Simulation summary

HSE06 + SOC predicts that positive charge carriers (holes) in tetragonal Ca4SbAsO [I4mm] has a thermopower at 900 K for a doping level of 1e+18 cm⁻³ of 606 μV K⁻¹, a thermopower at 900 K for a doping level of 1e+19 cm⁻³ of 409 μV K⁻¹, a thermopower at 900 K for a doping level of 1e+20 cm⁻³ of 228 μV K⁻¹ and a thermopower at 900 K for a doping level of 1e+21 cm⁻³ of 96 μV K⁻¹.

r2SCAN+U gives Rh2O3(II)-type iron sesquioxide a formation energy relative to the convex hull of 58 meV/atom and a calculated density of 5.38 g/cm3. As measured, Fe2O3 (hexagonal, R-3c) has a density of 5.24 g/cm³.

HSE06 + SOC predicts that electrons in Mg2OSe [Pmmn] has a thermopower at 300 K for a doping level of 1e+18 cm⁻³ of -310 μV K⁻¹, a thermopower at 300 K for a doping level of 1e+19 cm⁻³ of -135 μV K⁻¹ and a thermopower at 300 K for a doping level of 1e+20 cm⁻³ of -63 μV K⁻¹.

r2SCAN+rVV10 predicts that orthorhombic AuPClF3 [Pnma] has an average self-force constant of Au of 174 N/m, an average self-force constant of P of 749 N/m, an average self-force constant of Cl of 83 N/m and an average self-force constant of F of 247 N/m.

r²SCAN predicts that monoclinic Y5Ge2O12 [C2/m] (remark: without LO-TO splitting) has a maximum zone-center phonon frequency (no LO-TO splitting) of 681 cm⁻¹.

r²SCAN gives monoclinic PtCu2Y2Ba3O10 [C2/m] (300 K) a phonon thermal conductivity along the a axis of 3.5 W/m-K, a lattice thermal conductivity along [010] of 4.0 W/m-K and a κ_lat (c axis) of 3.9 W/m-K.

r2SCAN+rVV10 gives rhombohedral platinum sesquisulfide [R-3m] (600 K) a heat-carrier mean free path (median) of 73 nm, a v_median of heat-carrying phonons of 2.6 km/s and a median phonon lifetime (heat-carrying modes) of 21 ps.

r2SCAN+rVV10 gives tetragonal MnCsAs [P4/nmm] (300 K) a median speed of the phonons responsible for heat conduction along the easiest heat-flow direction of 1.2 km/s and a median τ of heat-carrying phonons along the κ_max direction of 12 ps.

r2SCAN+rVV10 gives orthorhombic AgSbS [Pnma] (300 K) a cutoff frequency for 50% of the phonon heat transport in 100 nm grains of 34 cm⁻¹ and a cutoff frequency for 90% of the phonon heat transport in 100 nm grains of 110 cm⁻¹.

r²SCAN gives rhombohedral Y6SbO12 [R-3] (remark: may be too low, without LO-TO splitting) a maximum phonon wavenumber of 690 cm⁻¹.

r2SCAN + SOC predicts that negative charge carriers (e⁻) in orthorhombic ZrCuBiS4 [Imma] (remark: The undoped crystal's own electrons and holes change the coefficient by 10 μV/K or more up to 10¹⁸ per cm³ at 600 K and up to 10¹⁹ at 900 K, and the second set's often at heavier doping and lower temperature too. Those values hang on the gap, and on giving electrons and holes the same relaxation time. r2SCAN usually makes a gap too narrow. HSE06 gives these bands a gap of 0.87 eV) has a thermopower at 600 K for a doping level of 1e+18 cm⁻³ of -263 μV K⁻¹, a thermopower at 600 K for a doping level of 1e+19 cm⁻³ of -300 μV K⁻¹, a thermopower at 600 K for a doping level of 1e+20 cm⁻³ of -154 μV K⁻¹ and a thermopower at 600 K for a doping level of 1e+21 cm⁻³ of -47 μV K⁻¹.

r2SCAN + SOC gives monoclinic palladium sulfite [P21/m] (remark: The undoped crystal's own electrons and holes change the coefficient by 10 μV/K or more up to 10¹⁹ per cm³ at 900 K, and the second set's often at heavier doping and lower temperature too. Those values hang on the gap, and on giving electrons and holes the same relaxation time. r2SCAN usually makes a gap too narrow. HSE06 gives these bands a gap of 2.38 eV) a S_undoped(600 K) of -614 μV K⁻¹ and a S_undoped(900 K) of -474 μV K⁻¹.